Simulation summary

* Si vacancy with added 4 H near the interface of SiO2 on the polar faces of 4H-SiC, interface 1 (SiO$_{2}$ on the silicon face, (0001), of 4H-SiC), 0.7 Å into the 4H-SiC: r²SCAN (remark: one site in one model; the defect moves or rebonds away from this site; includes a wider rearrangement of the stack; a broken-symmetry spin state; its depth differs with its charge; not checked against measurements) energy required to remove 4 H as free atoms, with the charge staying at +2 10.10 eV